DFT results

wurtzite AlN with Ca on 33.3% of the cation sites and Ta on 16.7% of the cation sites, stress-free, one quasi-random Al24Ca16Ta8N48 cell by PBEsol (remark: the same calculation in r2SCAN+rVV10 missed its lab check) -> optical permittivity perpendicular to c 5.85, optical permittivity along c 6.17
SF4/α-quartz SiO2(0001), geminal silanol density 9.7 nm⁻², coverage 0.70 per nm², intact by RPBE-D3//r2SCAN+rVV10 (remark: the same calculation in r2SCAN+rVV10 missed its lab check) -> adsorption energy (negative if bound) -0.23 eV
cubic Dy2O3 (space group Ia-3), lithium interstitial by HSE06 (remark: this charge state isn't settled) -> distance from the Li atom to its nearest neighbour, O (charge -1) 1.80 Å
Cd (single atom) / pristine free-standing graphene by RPBE on r2SCAN+rVV10 geometries (remark: the same calculation in r2SCAN+rVV10 missed its lab check) -> binding energy (at its deepest site, against the free atom, positive if bound) -0.12 eV, energy relative to the free atom (at the transition state for passing through) 12.83 eV
amorphous oxide of Ga and Zn in the atomic ratio 1:1, O vacancy (charge +1; the missing O was bonded to 2 Ga and 1 Zn; nearest metals Ga at 1.9 Å, Zn at 2.2 Å, Ga at 2.9 Å, Ga at 3.0 Å and Ga at 3.6 Å) by HSE06 on r2SCAN geometries (remark: not checked against measurements; a learned potential made the glass; this form is never the stable one in HSE06) -> standard deviation of the whole ESR pattern from In, Ga and H hyperfine splittings 32.6 mT, standard deviation of the whole ESR pattern from In, Ga and H hyperfine splittings (without the nucleus that adds most) 1.3 mT, participation ratio of the spin (as a share of a cell of about 160 atoms) 0.038
gas-phase dissociation SiCl3(OtBu) → SiCl3 + OtBu by PBE0-D3(BJ)//ωB97X-D3(BJ) (remark: not checked against measurements) -> bond dissociation energy at 0 K 4.81 eV
O⁺ fragment ion production via e⁻ + CH2CHO → C2H3 + O⁺ + 2e⁻ in the gas phase, parent molecule: vinoxy radical by PBE0-D3(BJ)//ωB97X-D3(BJ) (remark: not checked against measurements) -> thermochemical threshold energy at 0 K 19.33 eV
orthorhombic TaNiTe2 (space group Pmna), r2SCAN structure, axes c < b < a by HSE06 (remark: without dispersion, so weakly bound layers or chains may lie too far apart) -> ballistic conductance per area (across the (111) plane) 0.221 ×10¹⁵ S/m²
an isolated pair of neutral Co and Zr atoms, lowest electronic state found by scalar-relativistic r2SCAN -> highest occupied orbital energy (0.25 Å apart) -4.46 eV, highest occupied orbital energy (0.3 Å apart) -4.55 eV, highest occupied orbital energy (0.35 Å apart) -5.42 eV, highest occupied orbital energy (0.4 Å apart) -6.42 eV, highest occupied orbital energy (0.45 Å apart) -4.79 eV, highest occupied orbital energy (0.5 Å apart) -3.22 eV
amorphous Si3N4 with 4.3 NH2 and 4.3 NH per nm², (benzene)(1,3-cyclohexadiene)ruthenium adsorbed on a full inhibitor layer of acetylacetone (enol) (bound by Hacac + NH2* → C5H7O2* + NH3; 3.4 per nm²), less one molecule per cell,, 1.16 nm² cell by r2SCAN+rVV10 (remark: one patch of a glass that a learned potential made; the slab has a lower form) -> shortest distance from the molecule's H to an inhibitor's C 2.63 Å, height of the precursor's Ru above the undisturbed layer's top heavy atom 1.6 Å, net Bader charge of the adsorbed molecule 0.01 e
prereaction complex for gas-phase formation of MoO2(NH2NH)Cl and HCl from MoO2Cl2 and N2H4 by protonolysis, singlet by ωB97X-D3(BJ) -> Mo-Cl distance (bond that the reaction breaks) 2.34 Å, Mo-Cl Mayer bond order (bond that the reaction breaks) 0.90, H-N distance (bond that the reaction breaks) 1.02 Å, H-N Mayer bond order (bond that the reaction breaks) 0.95, Mo-N distance (bond that the reaction forms) 2.26 Å, Mo-N Mayer bond order (bond that the reaction forms) 0.53
pre-reaction complex for the gas-phase abstraction reaction HfI4 + H → HfI3 + HI, doublet by ωB97X-D3(BJ) -> Hf-I distance (bond that the reaction breaks) 2.73 Å, Hf-I Mayer bond order (bond that the reaction breaks) 0.93, H-I distance (bond that the reaction forms) 2.16 Å, H-I Mayer bond order (bond that the reaction forms) 0.31